r2SCAN gives a wurtzite beryllium monoxide(10-10) slab [P63mc] (BeO-terminated, with BeO beneath) a filled surface-state position with respect to the VB maximum of 0.24 eV, an energy separation of unfilled surface states below the conduction-band bottom of 1.86 eV and a direction-averaged surface stress (tensile positive) of -0.9 N/m. r2SCAN predicts that an alpha-zirconium sulphate(100) slab (terminated by O (out of 3 O), with O, O, a half layer of S, 2 O (out of 3 O) and S beneath) has a filled surface-state position with respect to the VB maximum of 0.95 eV and a direction-averaged surface stress (tensile positive) of 2.0 N/m. r2SCAN+U predicts that a NiAs2O6(10-11) slab [P-31m] (O-terminated, with O and As beneath) has a filled surface-state position with respect to the VB maximum of 0.61 eV, an energy separation of unfilled surface states below the conduction-band bottom of 0.17 eV and a direction-averaged surface stress (tensile positive) of 1.7 N/m. r2SCAN gives a (11-2)-oriented surface of silver tin vanadium oxide AgSnVO5 [C2/c] (O-terminated, with O and AgVO beneath) a filled surface-state position with respect to the VB maximum of 0.41 eV and a direction-averaged surface stress (tensile positive) of 0.7 N/m. r2SCAN predicts that the (010) surface of LaBN2 [P-1] (ending in N over N and La2B2N) has a filled surface-state position with respect to the VB maximum of 0.50 eV, an energy separation of unfilled surface states below the conduction-band bottom of 0.12 eV and a direction-averaged surface stress (tensile positive) of -1.3 N/m. r2SCAN predicts that the (100) surface of Cs2NaInF6 [Fm-3m] (ending in half a plane of Cs over F) has a filled surface-state position with respect to the VB maximum of 0.26 eV and a direction-averaged surface stress (tensile positive) of 0.8 N/m. r2SCAN gives the (10-2) surface of Y2Au5F21 [P2/c] (ending in F over F and F) a filled surface-state position with respect to the VB maximum of 0.28 eV and a direction-averaged surface stress (tensile positive) of 0.6 N/m. r2SCAN predicts that a Ba7In2Se6F8(100) slab [C2/m] (Se-terminated, with Se, BaIn, Ba, F, F and Se beneath) has a filled surface-state position with respect to the VB maximum of 0.95 eV and a direction-averaged surface stress (tensile positive) of 0.8 N/m.